DFT results

formula, symmetry, case, theory, remark, result
Cd2Hg4STe6Zn, Cm, -, HSE06 hybrid DFT, -, atomic volume 32.9 Å3/atom
Y2NiZn7, P-4m2, -, r2SCAN meta-GGA, -, electronic density of states near the Fermi level (within about 0.4 eV) 0.555 states/eV per atom
MoNb4S10, R3m, "V(S)^{0} (site 5 of 10), 45 atoms per supercell, pure elements as reference", HSE06+D3(BJ), doubtful: it includes the strain energy of another functional's geometry, formation enthalpy 2.74 eV
Pt5Se9Te, P1, "V(Pt)^{0} (site 2 of 5), 30 atoms per supercell, pure elements as reference", r2SCAN+rVV10, -, formation enthalpy 3.04 eV